## BaSr2Ga2Al3 (P6_3/mmc)
DFT (r2SCAN) results
resistivity × MFP, worst axis: 46.6 ×10⁻¹⁶ Ω m²

## MnPd3Sb (P4/mmm)
DFT (r2SCAN) results
resistivity × MFP, worst axis: 18.6 ×10⁻¹⁶ Ω m²
degree of spin polarization of the current: 50 %

## NiCuIn3 (Imma)
DFT (r2SCAN) results
resistivity × MFP, worst axis: 25.9 ×10⁻¹⁶ Ω m²

## La4SnSbSe2 (P2/m)
r²SCAN+rVV10 results
resistivity × MFP, worst axis: 33.2 ×10⁻¹⁶ Ω m²

## CaPt3As (P4/nmm)
DFT (r2SCAN) results
resistivity × MFP, worst axis: 18.2 ×10⁻¹⁶ Ω m²

## CeMgTl (P-62m)
DFT (r2SCAN) results
resistivity × MFP, worst axis: 803 ×10⁻¹⁶ Ω m²

## Sc4RhCu2Ag (R-3m)
DFT (r2SCAN) results
resistivity × MFP, worst axis: 11.4 ×10⁻¹⁶ Ω m²

## Zr3TaCo8 (R3m)
DFT (r2SCAN) results
resistivity × MFP, worst axis: 22.5 ×10⁻¹⁶ Ω m²
degree of spin polarization of the current: 34 %

## Nb6MoRu5 (Immm)
DFT (r2SCAN) results
resistivity × MFP, worst axis: 15.9 ×10⁻¹⁶ Ω m²

## LaScAg (P4/nmm)
DFT (r2SCAN) results
resistivity × MFP, worst axis: 19.5 ×10⁻¹⁶ Ω m²

## Ta4Nb2W3 (P-3m1)
DFT (r2SCAN) results
resistivity × MFP, worst axis: 7.71 ×10⁻¹⁶ Ω m²

## YV2Fe10 (Immm)
DFT (r2SCAN) results
resistivity × MFP, worst axis: 25.6 ×10⁻¹⁶ Ω m²
degree of spin polarization of the current: 52 %

## YMgAl4 (P-3m1)
DFT (r2SCAN) results
resistivity × MFP, worst axis: 21.6 ×10⁻¹⁶ Ω m²

## ScHfCo2 (P4/mmm)
DFT (r2SCAN) results
resistivity × MFP, worst axis: 13.2 ×10⁻¹⁶ Ω m²
degree of spin polarization of the current: 71 %

## SrLaIn2 (Pmmm)
DFT (r2SCAN) results
resistivity × MFP, worst axis: 43.0 ×10⁻¹⁶ Ω m²

## BaIrZnGa2 (P4/mmm)
DFT (r2SCAN) results
resistivity × MFP, worst axis: 23.9 ×10⁻¹⁶ Ω m²